Q: What does r2SCAN on HSE06 geometries give for a defect pair of a Sc dopant on a Hf site and a N dopant on an O site (Sc(Hf)–N(O)) in baddeleyite-type hafnium dioxide (charge -1, spin 1/2, on the O site with 4 Hf at a mean 2.20 Å, about C1 symmetry, nucleus: O with 3 Hf at 2.11 to 2.23 Å and 1 Sc at 2.22 Å, 2.75 Å from the atom with the most spin) (remark: this charge is never the stable one)?
A: The e²qQ/h for ¹⁷O is -0.73 MHz and the net unpaired spin inside the atomic Voronoi polyhedron is 0.029 electrons.

Task: estimate the DFT-HSE06 result for a defect pair of a Fe dopant on a Ga site and a F dopant on an O site (Fe(Ga)–F(O)) in monoclinic gallia (charge 0, spin 2, on the O site with 3 Ga at a mean 1.91 Å and the Ga site with 6 O at a mean 2.00 Å, about C1 symmetry, nucleus: O with 2 Ga at 1.81 to 1.82 Å and 1 Fe at 1.98 Å, 1.98 Å from the atom with the most spin).
Answer: isotropic part of the ¹⁷O hyperfine tensor -12.2 MHz, anisotropic part b of the ¹⁷O hyperfine interaction (A∥ = a_iso + 2b) -1.07 MHz, e²qQ/h for ¹⁷O 5.93 MHz, nuclear quadrupole coupling asymmetry η 0.39, net unpaired spin inside the atomic Voronoi polyhedron 0.062 electrons and s-orbital spin population in the atom's PAW sphere 0.005 electrons

Q: What does rev-vdW-DF2 give for the band of the scissor of NH2 bonded to Si (the lower in wavenumber of 2 such; 2 modes per cell) at the reacting site after the step Ru(chd)(CO)3 → Ru(chd)(CO)2* + CO (chd = 1,3-cyclohexadiene) on β-Si3N4(0001) with NH2 and NH coverages of 6.0 and 6.0 nm⁻² (cell area 1.5 nm²) (remark: not checked against measurements; the product may have lower forms)?
A: The IR intensity per cell with the field normal to the surface is 24 km/mol.

Q: What does DFT-PBEsol give for polar o-HfO2 co-doped on the cation sublattice with Ca (3.12%) and Mo (3.12%) (σ = 0, one Hf30CaMoO64 SQS supercell, coherent polarization reversal with polar/spacer layer exchange) (remark: not checked against measurements)?
A: The ΔE between final and initial polarization states, E_final − E_initial, with dopants kept on their original sites is 0.6 meV per formula unit and the half the switched polarization along c is 53.7 μC/cm2.

Q: What does r2SCAN+rVV10 give for the Cu monomer on Al(111) with a quarter of the first-layer atoms replaced by Ta (remark: this method missed its lab check on metal adatoms; the adatom is metastable, as it's lower once it enters or rearranges the surface; the added element's arrangement is assumed)?
A: The atomic adsorption energy with respect to the isolated atom (negative means binding) is -3.084 eV.

Q: What does PBEsol + Landauer transport give for Sn at the Σ7 (321)[-111] symmetric tilt grain boundary in fcc Rh (substituting for Rh, 1.23 solute atoms per nm²) (remark: the same calculation in r2SCAN missed its lab check on pure metals' clean boundaries; may not be converged)?
A: The added area-specific resistance vs. the undoped boundary is 0.028 fΩ m², the Sharvin-corrected specific resistance is 0.534 fΩ m², the R̄ is 55.1 % and the Landauer conductance per unit cross-sectional area is 1.031 ×10¹⁵ S/m².

Q: What does r2SCAN+rVV10//rev-vdW-DF2 give for the reaction SiH2Cl2* → SiH2Cl* + Cl* on Ru/Si-terminated CsCl-type RuSi(110) precovered with 7.2 Cl per nm² (0.97 nm² cell) (remark: the same calculation in rev-vdW-DF2 missed its lab check on clean surfaces' barriers; the saddle has no imaginary mode on a rigid slab; the surface itself rearranges; the layer rearranges into a higher form than its reference, and a lower one may exist; the saddle is mainly another motion than the bond's breaking)?
A: The E_TS − E(separately adsorbed products) is 0.75 eV, the transition-state energy relative to the gas-phase reactant is 0.28 eV and the ΔΔE_TS (covered − clean, each vs. gas phase) is 1.15 eV.

Q: What does DFT-r2SCAN give for an O atom (neighbours Zn at 1.89 Å (which has 4 O), Zn at 1.92 Å (4 O), Zn at 1.94 Å (3 O), Zn at 2.14 Å (4 O); 3.03 Å from the defect) at interstitial H (charge -1; as H on metal; nearest metals Zn at 1.6 Å, Zn at 2.0 Å, Zn at 2.7 Å, Zn at 2.9 Å and Zn at 3.0 Å) in amorphous gallium zinc oxide with an atomic Ga:Zn ratio of 1:2 (remark: not checked against measurements; a learned potential made the glass; usually not the lowest form at this charge; includes a lasting rearrangement of the glass; without the cell's charged background, about 0.2 eV higher per unit of positive charge; with the core hole its sign may differ)?
A: The O 1s binding energy shift in the initial-state approximation, relative to the O mean in the pristine film is -0.17 eV and the O 1s binding energy shift in the initial-state approximation, relative to the same atom without the defect is 0.70 eV.

Task: estimate the r2SCAN ΔSCF on r2SCAN+rVV10 geometries result for a Hf atom (bonded to 4 Cl, and to N and O of the surface) of intact adsorbed HfCl4 on α-cristobalite SiO2(101) with 4.9 NH2 per nm² (coverage 0.61 per nm²) (remark: its lab check passed, but had no case like this; one of several forms of this termination; the surface is metastable, as it has a lower form; its calibration, in a metal, may not carry over; less sure for a transition metal in a compound).
Answer: Hf 4f7/2 binding energy (referenced to the vacuum level of the adsorbate-free surface, calibrated to one measured line) 21.86 eV

Task: estimate the DFT-r2SCAN result for Hf0.5Zr0.5O2 with the monoclinic P21/c structure and dual cation substitution by La (6.25%) and Ta (6.25%) (in-plane cell vectors of the polar phase's (001) plane scaled by +2% biaxial strain, own orientation of lowest energy, one special quasi-random Hf14Zr14La2Ta2O64 cell) (remark: not checked against measurements).
Answer: short lattice constant of the pseudocubic cell 5.177 Å, intermediate-length cell edge in the pseudocubic setting 5.191 Å and largest pseudocubic lattice parameter 5.397 Å

Q: What does DFT-r2SCAN give for a vacancy of Ge in α-quartz GeO2 (space group P3121) (net spin 1 μB at charge -1 and 0 μB at charge -2, in a metastable form at charge -1) (remark: one charge is never the lowest (negative U); one vibration describes it poorly; from an extrapolated curve; such values missed their lab check)?
A: The dimensionless Huang–Rhys coupling constant S for the defect relaxing in charge state -1 from its charge -2 geometry is 62.

Q: What does DFT (LDA) give for Ca-Sn co-doped h-BN-like AlN (4.17% Ca, 4.17% Sn of cation sites), constrained to be planar (fully relaxed, single Al44Ca2Sn2N48 SQS) (remark: not checked against measurements)?
A: The relative energy with respect to the wurtzite phase is 194.7 meV per formula unit.

Task: estimate the r2SCAN on r2SCAN+rVV10 geometries result for a Mo atom (in ClMoO2; bonded to 2 O and Cl, and to 2 O of the surface) of reacted MoO2Cl2 (split into ClMoO2 (on O and Zr) and Cl (on Zr)) on bare monoclinic ZrO2(001) (coverage 0.93 per nm²) (remark: the surface is metastable, as it has a lower form; other products may be lower).
Answer: ground-state QTAIM charge of Mo 2.63 e

Task: estimate the rev-vdW-DF2//r2SCAN+rVV10 result for the etch step (*Si)2(*SiBr)SiBr + Br(g) → (*Si)2SiBr2 + *SiBr• (Br• breaking the Si-Si dimer bond) on (2×1)-reconstructed Si(100) carrying one Br on every dimer atom (1.18 nm² surface cell) (remark: not checked against measurements; the product isn't quite the equation's; without the halogen atom's spin-orbit coupling).
Answer: reaction energy from the separated reactants to the product, at the best site found -0.46 eV

Q: What does DFT-HSE06 give for a defect pair of the N self-interstitial and a Sn dopant on a Ga site (N(i)–Sn(Ga)) in gallium mononitride (GaN) (energetically preferred configuration in each charge state) (remark: the pair may not be bound; not checked against measurements)?
A: The ε(+2/+1) − E_VBM at ΔV/V = -1.5% (hydrostatic) is 1.284 eV, the ε(+2/+1) − E_VBM at ΔV/V = +1.5% (hydrostatic) is 1.334 eV, the (+2/+1) charge transition level above the VBM at -2% biaxial strain in the (001) plane is 1.189 eV, the (+2/+1) charge transition level above the VBM at +2% biaxial strain in the (001) plane is 1.288 eV, the (+2/+1) charge transition level above the VBM at -1% strain under uniaxial stress along [100], most favorable defect orientation is 1.230 eV and the (+2/+1) charge transition level above the VBM at +1% strain under uniaxial stress along [100], most favorable defect orientation is 1.250 eV.

Q: What does ωB97M-V with measured sublimation enthalpies give for the reaction NiCp(NO)(g) + HCHO(g) → Ni(s) + 5/2 C2H2(g) + CO(g) + H2(g) + NO(g) (remark: this method missed its lab check)?
A: The ΔH_298K for the reaction is 4.21 eV.

Q: What does binary-encounter-Bethe (BEB) theory on G0W0 levels//ωB97X-D3(BJ) give for gaseous ZrClBr3 (name: tribromochlorozirconium) (remark: not checked against measurements)?
A: The total electron impact ionisation cross-section at 100 eV is 18.8 Å², the total electron impact ionisation cross-section at 200 eV is 14.2 Å², the total electron impact ionisation cross-section at 500 eV is 8.01 Å² and the total electron impact ionisation cross-section at 1000 eV is 4.77 Å².

Q: What does DFT-r2SCAN give for a defect pair of a Ga vacancy and a W dopant on an In site (V(Ga)–W(In)) in indium gallium zinc oxide (InGaZnO4) (space group P2/m) (with an ordered cation distribution, In sublattice site surrounded by 6 O at 2.19 Å on average, net spin moment 1 μB when the charge is +1 and 0 μB when it is 0, in a metastable geometry when it is +1) (remark: the same atoms are lower as another defect; such energies were too low in their lab check)?
A: The photon energy of vertical emission on electron capture at charge +1, if radiative is 1.02 eV and the vertical excitation energy from the VBM to the defect level, initial charge state +1 is 0.77 eV.

Task: estimate the r2SCAN on r2SCAN+rVV10 geometries result for a C atom (bonded to 2 H and C, and to Cu of the surface; one of 2 alike) of intact adsorbed C2H4 on adsorbate-free Cu(100) (adsorption density 0.99 nm⁻²).
Answer: ground-state QTAIM charge of C -0.26 e, final-state partial charge on C from Bader analysis, including the charge of the core hole -1.28 e and Bader electrons gained by the adsorbate upon core-hole creation (overestimates the charge transfer) 0.80

Q: What does r2SCAN+rVV10 give for N2H4 on unpassivated, bare Pd(111) (adsorbed without dissociation, 0.95/nm²) (remark: this method missed its lab check)?
A: The adsorption energy (negative if bound) is -1.41 eV.

Task: estimate the DFT-r2SCAN result for an O atom (bonded to 2 In and 2 Zn; 2.64 Å from the defect) at interstitial H (charge +1; as a hydroxyl; nearest metals Zn at 2.3 Å, Zn at 2.3 Å, In at 2.5 Å, In at 2.6 Å and In at 2.7 Å) in amorphous indium zinc oxide with an atomic In:Zn ratio of 5:1 (remark: such values missed their lab check; a learned potential made the glass).
Answer: ¹⁷O quadrupole coupling C_Q (eQV_zz/h) -0.98 MHz and asymmetry parameter of the nuclear quadrupole interaction 0.58

Q: What does LAK on r2SCAN geometries give for a Zn atom (bonded to 4 O; 3.32 Å from the defect) at interstitial H (charge +1; as a hydroxyl; nearest metals Zn at 2.4 Å, Zn at 2.5 Å, Zn at 2.7 Å, In at 2.8 Å and Zn at 3.0 Å) in amorphous indium zinc oxide with an atomic In:Zn ratio of 1:3 (remark: such values missed their lab check; a learned potential made the glass)?
A: The QCC C_Q for Zn-67 is -11.8 MHz.

Q: What does r2SCAN-D4/SMD//B3LYP-D4 give for Ge cluster model GeH2(GeH3)-GeH3 undergoing Ge-Ge oxidation by HO2⁻ in water (+2 explicit H2O, 1 M etchant, 1-step oxidation) (remark: this method missed its lab check; the change with temperature is unreliable; ωB97M-V's barriers for Ge and SiGe are far above those from measured etch rates)?
A: The log₁₀(k_TST/s⁻¹) per bond (80 °C, [etchant] = 1 M) is -0.1.

Q: What does PBEsol on rescaled r2SCAN geometries give for an unsupported Ø 1.71 nm nanowire with [110] axial orientation, made of titanium monoaluminide (TiAl) (space group P4/mmm) (four-atom-cell indices, 40 atoms/period as Al20Ti20, 300 K, current along the axis) (remark: not checked against measurements)?
A: The ballistic conductance for a Fermi level shift of -0.2 eV is 17.1 G₀, the ballistic conductance for a Fermi level shift of -0.1 eV is 17.0 G₀, the ballistic conductance for a Fermi level shift of +0.1 eV is 15.1 G₀ and the ballistic conductance for a Fermi level shift of +0.2 eV is 14.3 G₀.